First-principles data

DFT (r2SCAN) run on Rb2HgO2 (I4/mmm) finished: mean phonon frequency ⟨ω⟩ for Rb atoms = 84 cm-1, mean phonon frequency ⟨ω⟩ for Hg atoms = 85 cm-1, mean phonon frequency ⟨ω⟩ for O atoms = 328 cm-1
r²SCAN+rVV10 run on monoclinic La4N2Se3 (C2/c, No. 15) finished: mean phonon frequency ⟨ω⟩ for La atoms = 123 cm-1, mean phonon frequency ⟨ω⟩ for N atoms = 405 cm-1, mean phonon frequency ⟨ω⟩ for Se atoms = 123 cm-1
DFT (r2SCAN) run on orthorhombic barium aluminate (BaAl2O4) (Ama2, No. 40) finished: mean phonon frequency ⟨ω⟩ for Ba atoms = 94 cm-1, mean phonon frequency ⟨ω⟩ for Al atoms = 494 cm-1, mean phonon frequency ⟨ω⟩ for O atoms = 454 cm-1
DFT (r2SCAN) run on orthorhombic PbB5O7F3 (Cmc2_1, No. 36) finished: mean phonon frequency ⟨ω⟩ for Pb atoms = 77 cm-1, mean phonon frequency ⟨ω⟩ for B atoms = 888 cm-1, mean phonon frequency ⟨ω⟩ for O atoms = 592 cm-1, mean phonon frequency ⟨ω⟩ for F atoms = 344 cm-1
DFT (r2SCAN) run on cubic Ba3Ta4O12 (Im-3m, No. 229) finished: average phonon frequency = 320 cm-1, Debye temperature ΘD based on the mean phonon frequency ⟨ω⟩ = 614 K, width of the widest forbidden frequency range between phonon bands = 0 cm-1, ZPVE = 59.5 meV atom⁻¹, cV(298 K) = 0.286 kJ/(kg K)
DFT (r2SCAN) run on orthorhombic BaSn (Cmcm, No. 63) finished: average phonon frequency = 83 cm-1, Debye temperature ΘD based on the mean phonon frequency ⟨ω⟩ = 159 K, width of the widest forbidden frequency range between phonon bands = 24 cm-1, ZPVE = 15.4 meV atom⁻¹, cV(298 K) = 0.192 kJ/(kg K)
r²SCAN+rVV10 run on hexagonal rubidium magnesium chloride (RbMgCl3) (P6_3/mmc, No. 194) finished: mean phonon frequency ⟨ω⟩ for Rb atoms = 59 cm-1, mean phonon frequency ⟨ω⟩ for Mg atoms = 252 cm-1, mean phonon frequency ⟨ω⟩ for Cl atoms = 154 cm-1
DFT (r2SCAN) run on hexagonal MgAs2O6 (P6_3/mcm, No. 193) finished: mean phonon frequency ⟨ω⟩ for Mg atoms = 231 cm-1, mean phonon frequency ⟨ω⟩ for As atoms = 328 cm-1, mean phonon frequency ⟨ω⟩ for O atoms = 527 cm-1